Calculated properties

β-silicon nitride, interstitial iron atom, spin-polarized, total moment 3 μB at charge state +1 and 2 μB at charge state 0
functional: DD-r2SCAN
remark: such values missed their lab check
emission FWHM at 0 K for electron capture in charge state +1: 0.53 eV
spectral width of the emission at T = 0 K (h⁺ capture, initial q = 0): 0.55 eV

non-crystalline Ga2O3, Ga atom (bonded to 5 O at 1.88 to 2.04 Å), undefected host, quenched structure no. 1
functional: r2SCAN with semicore states
remark: such values missed their lab check; a learned potential made the glass; the sign means little, as η is near 1
nuclear quadrupole coupling constant C_Q of ⁷¹Ga: -5.3 MHz

[Fe(CN)6]3- (solvent: water), octahedral, doublet, ligand bound by 6 C; ligand, in any protonation state: cyanide
functional: B3LYP-D4/C-PCM with no outer waters
remark: a species' energy may be somewhat high, as it was relaxed in another filling of its open shell
maximum harmonic frequency ω_max: 2235 cm-1

a-In-Zn-O (cation ratio In:Zn = 1:3), O atom (bonded to 4 Zn; 3.58 Å from the defect) at an O vacancy (charge 0; the missing O was bonded to 1 In and 3 Zn; nearest metals Zn at 1.7 Å, In at 1.9 Å, Zn at 2.1 Å, Zn at 2.4 Å and Zn at 3.2 Å)
functional: DFT (r2SCAN)
remark: such values missed their lab check; a learned potential made the glass; it may ionize in a larger cell
nuclear quadrupole coupling constant C_Q of ¹⁷O: 3.88 MHz
electric-field-gradient (EFG) asymmetry η: 0.03

silicon-doped Hf0.5Zr0.5O2, monoclinic P21/c polymorph, 6.25% cation-site doping, film constrained in plane to the (001) net of the polar phase, biaxially strained by 0%, own lowest-energy orientation, alloy modeled by one Hf15Zr15Si2O64 SQS
functional: DFT (LDA)
remark: not checked against measurements
mean static relative permittivity at constant strain: 17.8
ε_r,⊥ (static, clamped), long axis and twofold axis in the film's plane: 20.7
mean high-frequency relative permittivity: 5.04
smallest principal static relative permittivity, strain-clamped: 15.4
intermediate principal static κ at fixed strain: 17.4
greatest principal value of the static relative permittivity tensor at zero strain change: 20.7

the reaction Ir(CH2CHCH2)2* → Ir(CH2CHCH2)(CH2CCH2)* + H* on Ir(211)
functional: RPBE//rev-vdW-DF2
remark: this method puts whole depositions too far uphill
reaction energy at infinite separation of the adsorbed species: -0.34 eV

gas-phase dissociative ionization e⁻ + SiMe(vinyl) → SiMe + C2H3⁺ + 2 e⁻
functional: ωB97M-V//ωB97X-D3(BJ)
remark: not checked against measurements
thermodynamic threshold energy at 0 K: 12.15 eV

the reaction C2H5* → C2H4* + H* on Al/Co-terminated CoAl(110)
functional: harmonic transition-state theory on RPBE//rev-vdW-DF2
log10 of the forward rate constant in s⁻¹ at 200 °C: 9.7
log10 of the forward rate constant in s⁻¹ at 300 °C: 10.1
log10 of the forward rate constant in s⁻¹ at 400 °C: 10.4
log10 of the reverse reaction rate per site in s⁻¹ at unit coverages and 300 °C: 5.1

amorphous Si2N2O with 1.7 NH2, 3.4 OH and 3.4 NH per nm², O atom (in C2H4O; bonded to C, and to Si of the surface) of reacted MeCHO (turned into C2H6NO (with NH2 from the slab, on Si)), surface concentration Γ = 0.85 nm⁻²
functional: r2SCAN on r2SCAN+rVV10 geometries
remark: one small patch, and a learned potential made the glass; the surface is metastable, as it has a lower form; other products may be lower
ground-state q_Bader(O): -1.42 e
Bader charge on O in the core-hole state, including the charge of the hole: -0.80 e
extra electrons in the adsorbate's Bader volumes with the core hole relative to the ground state (overestimate of charge transfer): 0.29

pair of neutral B and Xe atoms in vacuum, most stable electronic state found, E = 0 for the dissociated atoms
functional: scalar-relativistic r2SCAN
remark: not checked against measurements
pair potential V(r) at r = 1.6 Å: 6.451 eV
pair potential V(r) at r = 1.8 Å: 3.157 eV
pair potential V(r) at r = 2 Å: 1.504 eV
pair potential V(r) at r = 2.2 Å: 0.695 eV
pair potential V(r) at r = 2.4 Å: 0.292 eV
pair potential V(r) at r = 2.6 Å: 0.096 eV

4H-silicon carbide, interstitial silver atom, net magnetization 1 μB (q = +2), 0 μB (q = +1), metastable geometry for q = +1
functional: hybrid DFT (HSE06)
configuration-coordinate difference ΔQ between the q = +2 and q = +1 equilibrium geometries: 0.71 amu^½ Å
maximum displacement of any atom between the q = +2 and q = +1 geometries: 0.06 Å

rhombohedral indium gallium zinc oxide (space group No. 160), substitutional lithium impurity at the indium site, modeled as ordered, q = -2 defects at 1E20/cm³, no phonon scattering by electrons or holes
functional: HSE06 (partly with r2SCAN force constants) + T-matrix and Boltzmann transport
remark: the same calculation in r2SCAN missed its lab check on dopants that give free carriers; the defect's scattering is probably a little low; the real, disordered material conducts heat much less well; rough, as an atom is too loosely held to be harmonic
average phonon-defect scattering rate at 0.5 THz: 0.078 ns⁻¹
average phonon-defect scattering rate at 1 THz: 1.1 ns⁻¹
average phonon-defect scattering rate at 1.5 THz: 4.9 ns⁻¹
average phonon-defect scattering rate at 2 THz: 12 ns⁻¹
average phonon-defect scattering rate at 3 THz: 68 ns⁻¹
average phonon-defect scattering rate at 4 THz: 100 ns⁻¹

atomic F on the Ni/Si-terminated NiSi(111) surface, axes b < a < c, the most weakly bound atom of an adsorbed layer of 5.2 F atoms/nm² (4 per cell), with the others left on the surface, most stable site
functional: rev-vdW-DF2
z(F) − z(top atoms of clean surface): 1.43 Å
r(F–nearest Si): 1.64 Å
nearest-neighbor F–F distance between this atom and the rest of the layer: 3.31 Å
atoms-in-molecules (AIM) charge of fluorine: -0.84 e

solid Zn(tmeda)(C3H9SeSi)2 (C3H9SeSi has SMILES C[Si](C)(C)[Se-]), molecular crystal, P21/c, Z = 4 (primitive cell), ordered model of the disordered structure
functional: rev-vdW-DF2
average zinc–selenium bond length: 2.403 Å
average zinc–nitrogen bond length: 2.177 Å
min. intermol. H-H dist.: 2.28 Å
closest intermolecular Se···H contact: 2.91 Å
closest intermolecular C···H contact: 2.88 Å

water-solvated [Sb(H2PO4)(OH)2(H2O)2] complex, roughly square pyramidal, singlet, ligand bound by 1 phosphoryl O, protonated at phosphoryl O ×2; ligand, in any protonation state: phosphate
functional: B3LYP-D4/C-PCM with no outer waters
maximum harmonic frequency ω_max: 3837 cm-1

excess carbon atom in a-WSi2, in one cell, at the highest saddle of the easiest endless path, with nearby atoms W 1.95, W 1.97, W 2.24, W 2.38 Å away, without zero-point energy
functional: RPBE on rescaled r2SCAN geometries
remark: not checked against measurements; for H in metallic glasses such barriers are mostly above the measured ones; a learned potential made the glass
activation energy of permeation (per atom, from diamond): 2.34 eV
E_a for diffusion: 1.65 eV

Ru(cyclo[CCH2CH2CHCHCH2CH2CH])/Ru(0001)
functional: rev-vdW-DF2
net adsorbate charge (Bader partitioning of the electron density): -0.22 e
work function shift on adsorption at 1 adsorbate per 1.02 nm²: -1.14 eV
highest unscaled harmonic adsorbate frequency ω_max: 3021 cm-1

gaseous SeF4⁺, doublet, cation of: selenium tetrafluoride
functional: ωB97X-D3(BJ)
zero-point energy: 0.266 eV
lowest harmonic vibrational wavenumber: 189 cm-1
harmonic wavenumber of the highest-frequency mode: 848 cm-1

Mo(CO)6 on the Ge(100)-(2×1):H surface, one H on every dimer atom, coverage 0.78 × 10¹⁴ cm⁻², molecular state
functional: rev-vdW-DF2//r2SCAN+rVV10
remark: not checked against measurements
adsorption energy, defined as E(adsorbate/surface) − E(surface) − E(free adsorbate): -0.36 eV

gaseous Zr(SiH3)Cl3
functional: PBE0-D3(BJ)
r(Zr-Si) between the central atom and the ligand: 2.726 Å
r(Zr-Cl) between the central atom and the ligand: 2.315 Å
intrinsic atomic orbital charge on the central Zr: 1.16 e
Bader charge of the central Zr atom: 2.12 e

aluminum nitride, interstitial tungsten atom, direction-averaged, at a neutral defect density of 1e20 cm^-3
functional: PBEsol (partly with r2SCAN force constants) + T-matrix and Boltzmann transport
remark: the same calculation in r2SCAN missed its lab check; from a small supercell, whose images affect the defect strongly
phonon thermal conductivity degradation (T = 300 K): 76 %
defect-induced thermal resistivity at 300 K: 10 m K/kW

aqueous conversion of [VO(C6H7O7)(OH)(H2O)]⁺ (octahedral, singlet, ligand bound by 1 alcohol O and 2 carboxyl O, protonated at carboxyl O ×3) to [VO(C6H7O7)(OH)(H2O)2]⁺ (octahedral, singlet, ligand bound by 1 alcohol O and 1 carboxyl O, protonated at carboxyl O ×3), balanced by liquid water; ligand, in any protonation state: citrate
functional: ωB97M-V/SMD//B3LYP-D4 with 12 explicit outer waters and a learned potential's vibrations
remark: not checked against measurements; unsure by about 10 kJ/mol
ΔG° at 25 °C: 9.0 kJ mol⁻¹

a free-standing (011) film of 3 cation layers cut from non-polar orthorhombic (Pbcn) Hf0.5Zr0.5O2, indexed on a 4.9 × 5.7 × 5.2 Å cell, Hf and Zr in alternate planes, bare
functional: r2SCAN+rVV10
remark: not checked against measurements; it may have no barrier to the lower form; only metastable
⟨M–O⟩ bond length of 2-coordinated O at the higher-vacuum-level termination: 1.98 Å
mean net atomic charge from Bader analysis for oxygen bonded to 2 cations at the surface with the higher vacuum energy level: -1.26 e
⟨M–O⟩ bond length of 3-coordinated O at the higher-vacuum-level termination: 2.13 Å
mean net atomic charge from Bader analysis for oxygen bonded to 3 cations at the surface with the higher vacuum energy level: -1.31 e

gas-phase ligand exchange Ru(C2H5)Cp(CO)2 + AlCl3 → RuCpCl(CO)2 + Al(C2H5)Cl2
functional: transition-state theory with Eckart tunneling on PBE0-D3(BJ)//ωB97X-D3(BJ)
remark: not checked against measurements
decadic logarithm of the reaction rate constant in cm³ per molecule per second at 100 °C in the high-pressure limit: -20.4
decadic logarithm of the reaction rate constant in cm³ per molecule per second at 200 °C in the high-pressure limit: -19.3
decadic logarithm of the reaction rate constant in cm³ per molecule per second at 300 °C in the high-pressure limit: -18.7
decadic logarithm of the reaction rate constant in cm³ per molecule per second at 400 °C in the high-pressure limit: -18.2

SiHCl3(ads) on a-Al2O3, OH site density 7.2 /nm², coverage 0.90 × 10¹⁴ cm⁻², molecular state
functional: r2SCAN+rVV10
remark: one small patch, and a learned potential made the glass; the surface is metastable, as it has a lower form; at best metastable, as a reacted form is lower in r2SCAN+rVV10; a bond of the surface opens
substrate deformation energy E_def,sub: 0.51 eV
energy cost of distorting the adsorbate from its free geometry to its adsorbed geometry: 1.51 eV
interaction energy of the strained adsorbate and surface in the distortion/interaction analysis: -3.05 eV
nonlocal dispersion component of E_ads: -0.39 eV
adsorption ΔZPE: 0.03 eV
highest harmonic ν̃ of the adsorbate: 2240 cm-1

pair of neutral C and Ne atoms in vacuum, most stable electronic state found, E = 0 for the dissociated atoms
functional: scalar-relativistic ωB97M-V
remark: not checked against measurements
pair potential V(r) at r = 0.3 Å: 669.6 eV
pair potential V(r) at r = 0.35 Å: 477.2 eV
pair potential V(r) at r = 0.4 Å: 341.9 eV
pair potential V(r) at r = 0.45 Å: 246.0 eV
pair potential V(r) at r = 0.5 Å: 178.3 eV
pair potential V(r) at r = 0.6 Å: 96.36 eV

cubic carbon (space group No. 227), palladium hopping between interstitial positions, path: the lowest for long-range travel, charge 0
functional: DFT (PBEsol)
remark: the same calculation in r2SCAN missed its lab check
activation volume for migration (positive when the barrier increases with pressure): 0.2 Å³
minimum ∂E_m/∂ε_biax over orientations, (001) plane, tensile strain positive: -32 meV/%
dE_m/dε for in-plane biaxial strain, (001) plane (ε > 0 in tension, max. over orientations): 9 meV/%
min. dE_m/dε over orientations (uniaxial stress ∥ [110], tensile ε > 0): -350 meV/%
upper limit over orientations of the slope of hopping barrier versus tensile strain, uniaxial loading along [110]: 348 meV/%

alpha-quartz germania (space group No. 152), substitutional indium impurity at the germanium site
functional: hybrid DFT (HSE06)
remark: not converged with the cell's size; the host's gap may be too narrow; not checked against measurements
ε(-1/+3) − E_v: 1.77 eV
E_c − ε(-1/+3): 4.09 eV

HfO2 (space group Pca21), Ta on Hf's site, net spin 0 μB at charge +1 and 1 μB at charge 0
functional: DFT (r2SCAN)
remark: such values missed their lab check
E(q = +1, R_eq of q = 0) − E(q = +1, R_eq of q = +1): 0.84 eV
S (q = +1, from the q = 0 geometry): 16
effective mode energy in charge state +1, one-dimensional +1/0 configuration coordinate: 46 meV
E(q = 0, R_eq of q = +1) − E(q = 0, R_eq of q = 0): 0.76 eV
S (q = 0, from the q = +1 geometry): 15
effective mode energy in charge state 0, one-dimensional +1/0 configuration coordinate: 43 meV

orthorhombic GaNiY (space group No. 62), DFT-r2SCAN optimised structure, b_0 < a_0 < c_0
functional: DFT (PBEsol)
average carrier speed at the Fermi level: 3.67 ×10⁵ m/s

diffusion of the Si self-interstitial along the coincidence interface of C54 TiSi2(001) with Si-terminated 3C-SiC(111), matched at 3:7 surface cells, rotated by 10.7°, SiC strained by 1.6% and 1%, with a the shortest axis and c the longest
functional: DFT (r2SCAN)
remark: this method missed its lab check; an idealized interface; may depend on the cell's width
migration barrier along [110]: 0.95 eV
activation energy for in-plane migration normal to [110]: 0.95 eV
minimum migration barrier over directions, relative to the bulk value: 0.89 eV
migration barrier in the easiest direction minus the bulk's, plus the segregation energy: 0.18 eV

bare Si(100), with buckled dimers (p(2×2)), C atom (in C2H6N; bonded to 3 H and N; 1.7 Å above the adsorbate-free surface's top heavy atom) of reacted Sn(NMe2)4 (split into C6H18N3Sn (on Si) and C2H6N (on Si)), coverage 0.85 per nm²
functional: r2SCAN on r2SCAN+rVV10 geometries
remark: other products may be lower
ground-state q_Bader(C): 0.39 e
Bader charge on C in the core-hole state, including the charge of the hole: -0.77 e
extra electrons in the adsorbate's Bader volumes with the core hole relative to the ground state (overestimate of charge transfer): 0.17